Calculated properties

Formula  Functional  Remark  ΔE_rxn (species adsorbed separately) [eV]
surface reaction CHCHCHCC* + O* ⟶ CCHCHCC* + OH* on the Mo(111) slab  optB88-vdW//rev-vdW-DF2  not checked against measurements  0.63
the reaction RuO* → Ru* + O* on Ru(10-11)  RPBE//rev-vdW-DF2  this method puts whole depositions too far uphill  -0.29